Crystal, Space group, Case, Theory, Result, measured
Fe1 Ti2, "I4/mmm, #139", +0.5% (110) biaxial strain, optB88-vdW, density of states within about 0.2 eV of the Fermi level 1.170 states/eV per atom; mean Fermi velocity 2.486 10⁵ m/s, -
niobium(II) sulfide (NbS), "P-6m2, #187", +0.75% [1-100] uniaxial strain, r2SCAN meta-GGA, lattice constant a 3.317 Å; lattice constant c 3.308 Å; density 6.614 g/cm³; mean distance to the nearest neighbour 2.526 Å; shortest distance from S to its first shell of neighbours 2.526 Å; longest distance from S to its first shell of neighbours 2.530 Å, "unstrained NbS (WC type, P-6m2): a = 3.32, c = 3.23 Å (S-poor, in equilibrium with Nb, X-ray powder diffraction)"